Within LAK on r2SCAN geometries, C-doped GaAs (F-43m, 8.1×10²⁰ cm⁻³, 3.7% of Ga sites substituted) (regularly spaced neutral dopants, constrained to the pristine r2SCAN cell, no SO coupling) (remark: not checked against measurements) is found to have a computed average in-gap impurity band energy relative to the VBM of 1.04 eV, a computed energy of the in-gap impurity band bottom with respect to the valence band edge of 0.17 eV, a computed high-energy edge of the impurity band in the forbidden gap, measured from the top of the valence band of 1.43 eV, an electron occupancy of the impurity band in the bandgap of 50 %, a projection of the in-gap impurity band onto the C atom of 20 % and a weight of the in-gap impurity band on the neighbors of C of 34 %.
An In atom (bonded to 5 O; to 6 O without the defect; 2.58 Å from the defect) at interstitial H (charge -1; as a hydroxyl; nearest metals Zn at 2.4 Å, In at 2.6 Å, In at 2.6 Å, In at 3.0 Å and In at 3.0 Å) in amorphous In-Ga-Zn-O (In:Ga:Zn = 4:2:3) was studied in r²SCAN (remark: not checked against measurements; a learned potential made the glass; it may ionize in a larger cell; metals trap two of the electrons, and in HSE06 such forms are almost never as stable as charge +1; includes a lasting rearrangement of the glass; without the cell's charged background, about 0.2 eV higher per unit of positive charge; with the core hole its sign may differ), where its In 1s XPS binding energy shift (initial-state approximation) referenced to the mean of all In sites in the defect-free film equals 0.31 eV and its In 1s binding energy shift without final-state effects, relative to the same atom in the absence of the defect equals 0.08 eV.
CO2 adsorbed on bare MgO(100) (coverage 0.71 per nm², intact) was studied in HSE06-D3//r2SCAN+rVV10, where its E_ads (negative for stable adsorption) equals -0.87 eV.
Interstitial Cr in h-BN in P63/mmc was studied in r2SCAN+rVV10 (remark: a lower state may be missing), where its number of unpaired spins in charge state +2 equals 4, its number of unpaired spins in charge state +1 equals 5, its number of unpaired spins in charge state 0 equals 0.0, its number of unpaired spins in charge state -1 equals 3, its Cr local moment for q = +2 (PAW sphere) equals 3.31 μB and its Cr local moment for q = +1 (PAW sphere) equals 3.75 μB.
the gas-phase reaction GaH2(SH) → GaH2 + SH was studied in r2SCAN-D4//PBE0-D3(BJ) (remark: not checked against measurements), where its BDE at 298 K equals 363.6 kJ mol⁻¹.
The reaction BuPO3H2 → C4H10O3P* + H* (by C-H scission; BuPO3H2 = butylphosphonic acid) on bare Mo(110) surface (1.12 nm² supercell, gas pressure 10 Pa) was studied in transition-state theory on optB88-vdW//r2SCAN+rVV10 (remark: r2SCAN+rVV10 missed its lab check on sticking probabilities; assumes that the H is carried off; with estimated vibrations), where its log₁₀ of the net reaction rate per surface site (s⁻¹) at 150 °C, side reactions ignored equals 4.0, its log₁₀ of the net reaction rate per surface site (s⁻¹) at 250 °C, side reactions ignored equals 4.3, its log₁₀ of the net reaction rate per surface site (s⁻¹) at 350 °C, side reactions ignored equals 4.3 and its log₁₀ of the net reaction rate per surface site (s⁻¹) at 450 °C, side reactions ignored equals 4.2.
H trapped at a vacancy of W in W2C in P-31m (H next to 3 W and 1 C, including the vacancy's formation, H taken from H2 gas, removed W referred to the pure element) was studied in RPBE on rescaled r2SCAN geometries (remark: not checked against measurements), where its dissolution energy neglecting zero-point vibrations equals 1.47 eV and its dissolution energy with r2SCAN zero-point correction equals 1.53 eV.
SiH2I2 adsorbed on amorphous InGaZnO4 with 6.9 OH per nm² (coverage 0.86 per nm², intact) was studied in HSE06-D3//r2SCAN+rVV10 (remark: not checked against measurements; one small patch, and a learned potential made the glass; the surface is metastable, as it has a lower form; at best metastable, as a reacted form is lower in r2SCAN+rVV10), where its E_ads (negative for stable adsorption) equals -1.12 eV.